First-principles data

1. solid BiNi(thd)2(hfac)3, molecular solid, space group P-1, 2 f.u. per primitive cell, ordered approximation to the disordered crystal: PBE0-D4//rev-vdW-DF2 (remark: the same calculation in rev-vdW-DF2 missed its lab check on differences between like compounds) static-lattice sublimation energy 157.5 kJ/mol, enthalpy of sublimation at 298 K, estimated as the static sublimation energy minus 2RT 152.5 kJ/mol, D4 dispersion correction to the static sublimation energy 184.6 kJ/mol